Within LAK, ZrHfO4 (space group P-4m2) is found to have an effective mass of electrons of 0.93 m_e.
ZrGeO4 (space group I-4m2) was studied in SCAN, where its effective mass of electrons equals 0.59 m_e.
Mg2Zn3O5 (space group Imm2) (-2% uniaxial strain along [100]) was studied in DFT-PBEsol, where its effective mass of electrons equals 0.24 m_e.
Cu₃ScSe₃ (space group R3̄, no. 148) (at 10 GPa) was studied in mBJ, where its effective mass of electrons equals 0.98 m_e.